Simulation summary

the reaction Ta(NH)Br4* + H* → Ta(NH)Br3* + HBr* on N-terminated ε-TaN(10-11) by harmonic transition-state theory on r2SCAN+rVV10//rev-vdW-DF2 (remark: the same calculation in rev-vdW-DF2 missed its lab check on barriers; only an estimate, as no saddle converged) → log10 of the forward rate constant in s⁻¹ at 200 °C, per site at unit coverages -5.2, log10 of the forward rate constant in s⁻¹ at 300 °C, per site at unit coverages -2.1, log10 of the forward rate constant in s⁻¹ at 400 °C, per site at unit coverages 0.1, 300 °C reverse rate constant per site at unit coverages, log10(k/s⁻¹) 12.7
Al(Me-amd)(CH<sub>3</sub>)* → Al(CH<sub>3</sub>)* + Me-amd* on Al/Rh-terminated RhAl(110), Me-amd: N,N'-dimethylacetamidinate by harmonic transition-state theory on optB88-vdW//rev-vdW-DF2 (remark: the same calculation in rev-vdW-DF2 missed its lab check on barriers) → base-10 logarithm of the forward reaction rate constant in s⁻¹ at 200 °C 7.5, base-10 logarithm of the forward reaction rate constant in s⁻¹ at 300 °C 8.2, base-10 logarithm of the forward reaction rate constant in s⁻¹ at 400 °C 8.6, 300 °C reverse rate constant per site at unit coverages, log10(k/s⁻¹) 10.1
reaction Ir(CH<sub>2</sub>CHCH<sub>2</sub>)(CO)<sub>3</sub>* + O* → Ir(CH<sub>2</sub>CCH<sub>2</sub>)(CO)<sub>3</sub>* + OH* on the Ir(111) surface by harmonic transition-state theory on optB88-vdW//rev-vdW-DF2 (remark: the same calculation in rev-vdW-DF2 missed its lab check on barriers; a bond is so stretched that an adsorbate may be little more than its pieces; a ligand is bound by another atom than usual; the barrier may be far too high, as the path may not begin at the reactant's lowest pose) → log10 of the forward rate constant in s⁻¹ at 200 °C, per site at unit coverages -1.3, log10 of the forward rate constant in s⁻¹ at 300 °C, per site at unit coverages 1.3, log10 of the forward rate constant in s⁻¹ at 400 °C, per site at unit coverages 3.1
reaction CH3* → CH2* + H* on Al/Ni-terminated NiAl(110) precovered with 5.3 CH3 per nm², periodic surface cell of 0.94 square nanometres by harmonic transition-state theory on r2SCAN+rVV10//rev-vdW-DF2 (remark: the same calculation in rev-vdW-DF2 missed its lab check on clean surfaces' barriers) → base-10 logarithm of the forward reaction rate constant in s⁻¹ at 200 °C 5.1, base-10 logarithm of the forward reaction rate constant in s⁻¹ at 300 °C 6.4, base-10 logarithm of the forward reaction rate constant in s⁻¹ at 400 °C 7.4, 300 °C reverse rate constant per site at unit coverages, log10(k/s⁻¹) 8.1
the reaction MoO(acac)* → MoO* + acac* on Mo(111), acac: acetylacetonate by harmonic transition-state theory on r2SCAN+rVV10//rev-vdW-DF2 (remark: the same calculation in rev-vdW-DF2 missed its lab check on barriers; only an estimate, as no saddle converged) → base-10 logarithm of the forward reaction rate constant in s⁻¹ at 200 °C 0.6, base-10 logarithm of the forward reaction rate constant in s⁻¹ at 300 °C 2.9, base-10 logarithm of the forward reaction rate constant in s⁻¹ at 400 °C 4.5, 300 °C reverse rate constant per site at unit coverages, log10(k/s⁻¹) 2.5
dissociation of adsorbed CH<sub>2</sub>CHCHC into adsorbed CHCHCHC and H on the Al/Ir-terminated IrAl(110) surface by harmonic transition-state theory on rev-vdW-DF2 (remark: this method missed its lab check on barriers) → base-10 logarithm of the forward reaction rate constant in s⁻¹ at 200 °C 7.0, base-10 logarithm of the forward reaction rate constant in s⁻¹ at 300 °C 8.1, base-10 logarithm of the forward reaction rate constant in s⁻¹ at 400 °C 8.9, 300 °C reverse rate constant per site at unit coverages, log10(k/s⁻¹) 5.9
SiH<sub>3</sub>SiH* dissociation to SiH<sub>3</sub>* + SiH* on Mo<sub>5</sub>Si<sub>3</sub>(110)-Si by harmonic transition-state theory on optB88-vdW//rev-vdW-DF2 (remark: the same calculation in rev-vdW-DF2 missed its lab check on barriers; the saddle is mainly another motion than the bond's breaking) → base-10 logarithm of the forward reaction rate constant in s⁻¹ at 200 °C 8.0, base-10 logarithm of the forward reaction rate constant in s⁻¹ at 300 °C 8.9, base-10 logarithm of the forward reaction rate constant in s⁻¹ at 400 °C 9.5, 300 °C reverse rate constant per site at unit coverages, log10(k/s⁻¹) 2.9
the reaction NH2NH* → NH2* + NH* on Cu(111) by harmonic transition-state theory on RPBE//rev-vdW-DF2 → base-10 logarithm of the forward reaction rate constant in s⁻¹ at 200 °C 4.2, base-10 logarithm of the forward reaction rate constant in s⁻¹ at 300 °C 5.9, base-10 logarithm of the forward reaction rate constant in s⁻¹ at 400 °C 7.1, 300 °C reverse rate constant per site at unit coverages, log10(k/s⁻¹) 0.0
cyclo[CH(CH<sub>2</sub>CH<sub>3</sub>)CH<sub>2</sub>CH<sub>2</sub>CH<sub>2</sub>CH<sub>2</sub>]* → cyclo[C(CH<sub>2</sub>CH<sub>3</sub>)CH<sub>2</sub>CH<sub>2</sub>CH<sub>2</sub>CH<sub>2</sub>]* + H* on Ru(0001) by harmonic transition-state theory on RPBE//rev-vdW-DF2 (remark: the reactant is unbound in this method, so this means little) → base-10 logarithm of the forward reaction rate constant in s⁻¹ at 200 °C -0.3, base-10 logarithm of the forward reaction rate constant in s⁻¹ at 300 °C 1.9, base-10 logarithm of the forward reaction rate constant in s⁻¹ at 400 °C 3.5
the reaction Al(CH3CH(CH2)CH3)3Br* → Al(CH3CH(CH2)CH3)2Br* + CH3CH(CH2)CH3* on Al-terminated Al3Ta(110) by harmonic transition-state theory on r2SCAN+rVV10//rev-vdW-DF2 (remark: the same calculation in rev-vdW-DF2 missed its lab check on barriers; only an estimate, as no saddle converged) → base-10 logarithm of the forward reaction rate constant in s⁻¹ at 200 °C 6.7, base-10 logarithm of the forward reaction rate constant in s⁻¹ at 300 °C 7.7, base-10 logarithm of the forward reaction rate constant in s⁻¹ at 400 °C 8.4, 300 °C reverse rate constant per site at unit coverages, log10(k/s⁻¹) 2.7
reaction CH<sub>3</sub>CH(CH)NC(CH<sub>3</sub>)O* + O* → CH<sub>3</sub>CH(C)NC(CH<sub>3</sub>)O* + OH* on the Co(0001) surface by harmonic transition-state theory on rev-vdW-DF2 (remark: this method missed its lab check on barriers) → log10 of the forward rate constant in s⁻¹ at 200 °C, per site at unit coverages 1.3, log10 of the forward rate constant in s⁻¹ at 300 °C, per site at unit coverages 3.4, log10 of the forward rate constant in s⁻¹ at 400 °C, per site at unit coverages 4.9, 300 °C reverse rate constant per site at unit coverages, log10(k/s⁻¹) 4.7
reaction HCl* → Cl* + H* on Al-terminated θ-CuAl2(001) precovered with 5.5 Cl per nm², periodic surface cell of 1.46 square nanometres by harmonic transition-state theory on r2SCAN+rVV10//rev-vdW-DF2 (remark: the same calculation in rev-vdW-DF2 missed its lab check on clean surfaces' barriers; an adsorbed state may be short-lived) → base-10 logarithm of the forward reaction rate constant in s⁻¹ at 200 °C 6.4, base-10 logarithm of the forward reaction rate constant in s⁻¹ at 300 °C 7.3, base-10 logarithm of the forward reaction rate constant in s⁻¹ at 400 °C 8.0
H atom transfer from adsorbed CH<sub>3</sub>CH<sub>2</sub>CH<sub>2</sub>CH to the Si-terminated NbSi<sub>2</sub>(10-12) surface, leaving CH<sub>3</sub>CH<sub>2</sub>CH<sub>2</sub>C* by harmonic transition-state theory on rev-vdW-DF2 (remark: this method missed its lab check on barriers) → base-10 logarithm of the forward reaction rate constant in s⁻¹ at 200 °C 8.8, base-10 logarithm of the forward reaction rate constant in s⁻¹ at 300 °C 9.6, base-10 logarithm of the forward reaction rate constant in s⁻¹ at 400 °C 10.1, 300 °C reverse rate constant per site at unit coverages, log10(k/s⁻¹) 6.7
the reaction Al(EtCp)I2* → Al(EtCp)I* + I* on Al/Co-terminated CoAl(110) by harmonic transition-state theory on optB88-vdW//rev-vdW-DF2 (remark: the same calculation in rev-vdW-DF2 missed its lab check on barriers; a bond is so stretched that an adsorbate may be little more than its pieces; the barrier may be far too high, as the path may not begin at the reactant's lowest pose) → base-10 logarithm of the forward reaction rate constant in s⁻¹ at 200 °C 5.7, base-10 logarithm of the forward reaction rate constant in s⁻¹ at 300 °C 6.8, base-10 logarithm of the forward reaction rate constant in s⁻¹ at 400 °C 7.7
reaction Mo((CH3)3CN)2(N(CH3)2)2* → Mo((CH3)3CN)2(N(CH3)2)* + N(CH3)2* on Si-terminated tetragonal MoSi2(112) by harmonic transition-state theory on RPBE//rev-vdW-DF2 (remark: the saddle has no imaginary mode on a rigid slab; the barrier may be too low, as DFT didn't follow the whole path) → base-10 logarithm of the forward reaction rate constant in s⁻¹ at 200 °C 10.6, base-10 logarithm of the forward reaction rate constant in s⁻¹ at 300 °C 11.0, base-10 logarithm of the forward reaction rate constant in s⁻¹ at 400 °C 11.3, 300 °C reverse rate constant per site at unit coverages, log10(k/s⁻¹) -5.9, log10 of the reaction probability per incident gas molecule at 300 °C -12.5
dissociation of adsorbed CpH into adsorbed Cp and H on Ni/Si-terminated NiSi(111) by harmonic transition-state theory on RPBE//rev-vdW-DF2 → base-10 logarithm of the forward reaction rate constant in s⁻¹ at 200 °C 5.6, base-10 logarithm of the forward reaction rate constant in s⁻¹ at 300 °C 6.9, base-10 logarithm of the forward reaction rate constant in s⁻¹ at 400 °C 7.9, 300 °C reverse rate constant per site at unit coverages, log10(k/s⁻¹) 2.9, log10 of the reaction probability per incident gas molecule at 300 °C -5.7